At the r²SCAN on r²SCAN+rVV10 geometries level, an isolated slab with 5 metal-atom layers built from bulk P21/c HfO2 in the (111) orientation (-3% in-plane biaxial strain, unpassivated) (remark: not checked against measurements) shows a surface energy (mean of both faces, relative to the equally strained crystal) of 1.37 J m-2, an E_rel (ref. bulk m-phase, P21/c, at zero strain) of 478.4 meV per cation, an energy of the equally strained parent crystal relative to the unstrained bulk monoclinic (P21/c) phase of 87.2 meV per cation and an unsigned vacuum potential jump ΔV_vac between opposite faces of 0.00 eV.
According to LDA on r²SCAN+rVV10 geometries, an isolated slab with 4 metal-atom layers built from bulk non-polar Pbcn Hf0.5Zr0.5O2 in the (110) orientation (clean slab, Hf and Zr on alternating planes, indexed to a 5.0 × 5.7 × 5.2 Å bulk cell) (remark: not checked against measurements) has a surface energy (mean of both faces) of 1.56 J m-2, a ΔE_tot w.r.t. the bulk P21/c phase of 674.0 meV per cation, an E_rel of the parent crystal (reference: bulk monoclinic P21/c) of 194.3 meV per cation and an unsigned vacuum potential jump ΔV_vac between opposite faces of 0.00 eV.
According to r²SCAN on r²SCAN+rVV10 geometries, a free-standing (110) film of 8 cation layers cut from tetragonal (P42/nmc) ZrO2 (indexed on a 3.6 × 3.6 × 5.2 Å cell, with 2 H2O taken up on each face per 26 Å² cell) (remark: the same calculation in r2SCAN+rVV10 missed its lab check) has a surface energy (mean of both faces, relative to the crystal and free H2O at 0 K) of -0.26 J m-2 and a reaction energy per H2O taken up by the bare film (negative if exothermic) of -1.677 eV.